Calculations on the reaction cyclo[CH(Si)CHCHCHCH]* → (Cp)* + Si* on Ni/Si-terminated NiSi(010) (axes b < a < c) with rev-vdW-DF2 yield a Si-C distance in the transition state (breaking bond) of 2.58 Å, a magnitude of the transition state's imaginary frequency (rigid slab) of 255 cm-1, a net Bader charge on the adsorbate in the transition state of -0.96 e and a zero-point correction to the forward barrier of -0.05 eV.